Relaxed structures from a DFT study of a free-standing 1.75 nm thick (100) film of CoSi (P213); 32 atomic layers, both faces Co/Si-terminated and cut 0.87 Å above the next Co/Si layer, with 5.2 N atoms/nm² adsorbed in an ordered layer on the top face

They can include metastable forms, forms that only their symmetry keeps from distorting, and reference structures, such as a clean host or a free molecule. Many lattices were held, and may come from another functional.

A film (16 Co, 1 N and 16 Si atoms), relaxed in PBEsol:
33
Lattice="4.3833 0 0 0 4.3833 0 0 0 31.3" pbc="T T F"
Si 0.712 1.6 7.628
Co 1.511 3.778 7.664
Si 3.695 3.724 8.262
Co 2.866 1.565 8.452
Co 0.63 0.66 9.749
Si 1.506 2.888 9.765
Si 2.874 0.681 10.572
Co 3.75 2.831 10.627
Co 1.553 3.738 11.921
Si 0.687 1.503 11.965
Co 2.832 1.546 12.828
Si 3.697 3.69 12.775
Co 0.64 0.627 14.11
Si 1.507 2.867 14.156
Si 2.878 0.67 14.973
Co 3.747 2.813 15.024
Co 1.555 3.723 16.307
Si 0.688 1.482 16.352
Co 2.833 1.526 17.219
Si 3.698 3.671 17.169
Co 0.635 0.606 18.505
Si 1.505 2.844 18.549
Si 2.872 0.656 19.359
Co 3.75 2.796 19.412
Co 1.55 3.719 20.69
Si 0.672 1.475 20.788
Si 3.705 3.693 21.538
Co 2.826 1.5 21.592
Co 0.624 0.614 23.049
Si 1.58 2.903 22.965
Co 3.772 2.87 23.647
Si 2.701 0.877 23.859
N 3.929 4.333 24.63

A film (16 Co, 1 N and 16 Si atoms), relaxed in PBEsol:
33
Lattice="4.3833 0 0 0 4.3833 0 0 0 31.3" pbc="T T F"
Si 0.711 1.602 7.627
Co 1.509 3.781 7.663
Si 3.692 3.727 8.261
Co 2.863 1.569 8.451
Co 0.622 0.665 9.748
Si 1.5 2.893 9.764
Si 2.866 0.688 10.572
Co 3.742 2.839 10.625
Co 1.536 3.749 11.917
Si 0.671 1.513 11.964
Co 2.811 1.562 12.826
Si 3.678 3.705 12.773
Co 0.608 0.649 14.109
Si 1.478 2.887 14.155
Si 2.845 0.697 14.974
Co 3.712 2.842 15.02
Co 1.508 3.758 16.3
Si 0.642 1.518 16.351
Co 2.782 1.57 17.218
Si 3.648 3.71 17.168
Co 0.581 0.655 18.495
Si 1.45 2.897 18.548
Si 2.816 0.704 19.359
Co 3.688 2.854 19.419
Si 0.633 1.527 20.734
Co 1.489 3.768 20.702
Co 2.763 1.574 21.566
Si 3.622 3.737 21.562
Co 0.633 0.654 22.879
Si 1.385 2.842 23.029
Co 3.616 2.915 23.684
Si 2.983 0.843 23.781
N 1.974 3.941 24.325

A film (16 Co, 1 N and 16 Si atoms), relaxed in r2SCAN:
33
Lattice="4.3833 0 0 0 4.3833 0 0 0 31.3" pbc="T T F"
Si 0.679 1.613 7.643
Co 1.483 3.792 7.672
Si 3.667 3.733 8.269
Co 2.835 1.576 8.464
Co 0.6 0.669 9.755
Si 1.476 2.897 9.772
Si 2.843 0.69 10.582
Co 3.72 2.842 10.633
Co 1.519 3.753 11.924
Si 0.652 1.519 11.97
Co 2.797 1.564 12.83
Si 3.664 3.709 12.781
Co 0.602 0.649 14.111
Si 1.472 2.888 14.157
Si 2.841 0.696 14.977
Co 3.71 2.841 15.022
Si 0.649 1.517 16.348
Co 1.516 3.755 16.3
Co 2.793 1.564 17.215
Si 3.661 3.708 17.168
Co 0.6 0.649 18.49
Si 1.47 2.889 18.543
Si 2.836 0.697 19.355
Co 3.708 2.848 19.412
Si 0.659 1.522 20.72
Co 1.511 3.76 20.696
Co 2.788 1.572 21.562
Si 3.649 3.732 21.551
Co 0.641 0.649 22.871
Si 1.41 2.839 23.016
Co 3.642 2.908 23.687
Si 2.999 0.841 23.776
N 1.973 3.957 24.295

A film (16 Co, 1 N and 16 Si atoms, net moment 1.6 μB), relaxed in r2SCAN:
33
Lattice="4.3833 0 0 0 4.3833 0 0 0 31.3" pbc="T T F"
Si 0.677 1.613 7.601
Co 1.508 3.814 7.625
Si 3.696 3.742 8.205
Co 2.831 1.596 8.48
Co 0.588 0.659 9.743
Si 1.477 2.897 9.758
Si 2.839 0.689 10.575
Co 3.736 2.832 10.634
Co 1.51 3.757 11.906
Si 0.645 1.516 11.976
Co 2.787 1.564 12.826
Si 3.653 3.709 12.784
Co 0.597 0.648 14.11
Si 1.467 2.887 14.158
Si 2.835 0.698 14.978
Co 3.703 2.843 15.021
Si 0.643 1.52 16.35
Co 1.511 3.757 16.301
Co 2.789 1.569 17.215
Si 3.657 3.713 17.168
Co 0.595 0.653 18.493
Si 1.465 2.894 18.545
Si 2.831 0.703 19.357
Co 3.702 2.851 19.416
Si 0.648 1.527 20.726
Co 1.515 3.772 20.703
Co 2.775 1.578 21.579
Si 3.652 3.732 21.555
Co 0.638 0.645 22.881
Si 1.426 2.832 23.049
Co 3.665 2.873 23.712
Si 3.002 0.823 23.808
N 1.999 3.929 24.33

A film (16 Co, 1 N and 16 Si atoms), relaxed in PBEsol:
33
Lattice="4.3833 0 0 0 4.3833 0 0 0 31.3" pbc="T T F"
Si 0.714 1.601 7.619
Co 1.512 3.78 7.655
Si 3.695 3.726 8.253
Co 2.867 1.567 8.442
Co 0.627 0.663 9.739
Si 1.504 2.891 9.755
Si 2.871 0.687 10.562
Co 3.747 2.838 10.616
Co 1.545 3.749 11.908
Si 0.68 1.514 11.954
Co 2.822 1.562 12.815
Si 3.689 3.706 12.764
Co 0.625 0.649 14.098
Si 1.494 2.889 14.145
Si 2.863 0.698 14.962
Co 3.731 2.843 15.01
Si 0.666 1.518 16.339
Co 1.531 3.758 16.291
Co 2.806 1.569 17.204
Si 3.673 3.711 17.156
Co 0.598 0.658 18.488
Si 1.471 2.892 18.531
Si 2.84 0.711 19.347
Co 3.714 2.84 19.406
Co 1.545 3.77 20.648
Si 0.662 1.54 20.765
Si 3.654 3.735 21.521
Co 2.777 1.604 21.599
Co 0.611 0.568 22.826
Si 1.425 2.825 23.233
Si 2.863 0.62 23.741
Co 3.664 2.924 23.683
N 2.305 2.035 24.609

A film (16 Co, 1 N and 16 Si atoms), relaxed in r2SCAN:
33
Lattice="4.3833 0 0 0 4.3833 0 0 0 31.3" pbc="T T F"
Si 0.699 1.612 7.629
Co 1.502 3.792 7.659
Si 3.688 3.733 8.255
Co 2.855 1.575 8.451
Co 0.618 0.668 9.742
Si 1.495 2.896 9.758
Si 2.861 0.689 10.569
Co 3.738 2.841 10.62
Co 1.534 3.753 11.91
Si 0.668 1.518 11.956
Co 2.811 1.564 12.817
Si 3.679 3.708 12.768
Co 0.615 0.649 14.098
Si 1.485 2.887 14.144
Si 2.853 0.695 14.963
Co 3.722 2.841 15.009
Si 0.659 1.517 16.336
Co 1.526 3.756 16.29
Co 2.803 1.566 17.2
Si 3.672 3.71 17.154
Co 0.6 0.655 18.484
Si 1.474 2.889 18.524
Si 2.845 0.709 19.342
Co 3.718 2.836 19.402
Co 1.559 3.767 20.639
Si 0.673 1.538 20.755
Si 3.668 3.734 21.515
Co 2.788 1.607 21.596
Co 0.626 0.56 22.813
Si 1.456 2.821 23.26
Si 2.878 0.619 23.73
Co 3.692 2.928 23.686
N 2.328 2.011 24.612

A film (16 Co, 1 N and 16 Si atoms, net moment 2.5 μB), relaxed in r2SCAN:
33
Lattice="4.3833 0 0 0 4.3833 0 0 0 31.3" pbc="T T F"
Si 0.693 1.612 7.588
Co 1.524 3.813 7.612
Si 3.712 3.74 8.192
Co 2.847 1.595 8.465
Co 0.603 0.658 9.73
Si 1.492 2.896 9.744
Si 2.854 0.688 10.56
Co 3.751 2.832 10.619
Co 1.525 3.756 11.892
Si 0.66 1.515 11.962
Co 2.802 1.564 12.811
Si 3.669 3.709 12.769
Co 0.613 0.647 14.094
Si 1.484 2.887 14.144
Si 2.852 0.698 14.963
Co 3.721 2.842 15.007
Si 0.662 1.52 16.337
Co 1.529 3.758 16.288
Co 2.808 1.57 17.197
Si 3.677 3.714 17.154
Co 0.607 0.657 18.483
Si 1.481 2.89 18.527
Si 2.854 0.71 19.34
Co 3.725 2.835 19.402
Co 1.569 3.776 20.638
Si 0.673 1.542 20.768
Si 3.679 3.734 21.515
Co 2.789 1.613 21.617
Co 0.61 0.561 22.829
Si 1.462 2.806 23.302
Si 2.854 0.613 23.745
Co 3.694 2.905 23.724
N 2.312 1.986 24.665
